First-principles data

Cr8C5P3 in C2 by GGA-PBEsol (remark: doubtful: the cell and its end members may not have kept one structure) => mixing energy relative to CrP and CrC in the Cmcm structure 144.1 meV atom⁻¹